Within PET-OMAD-S (machine-learned potential), SnSi7Ge8 [P-4m2, no. 115] (under +3% shear between [001] and [100]) is found to have an energy difference ΔE with respect to the unstrained lattice of 3.030 meV per atom and a tangential stress of 1.470 GPa.
Within DFT (PBEsol), potassium hexabromostannate(IV) [P21/c, no. 14] (ε_biax = -1.5% in the (001) plane) is found to have an atomic volume of 32.1 Å^3/atom.
BaV2B2O7 [Cmcm] was studied in r2SCAN meta-GGA, where its total magnetic moment per atom equals 0.00 μB/atom.
hafnium titanate [I-4m2, no. 119] (ε_biax = -2.4% in the (001) plane) was studied in HSE06 hybrid DFT, where its calculated band gap Eg equals 4.04 eV. Experimentally, HfTiO4 (orthorhombic, Pbcn) has an optical gap of 3.42 eV (film, annealed, indirect allowed transition, XPS Hf:Ti 0.38:0.62, optical absorption).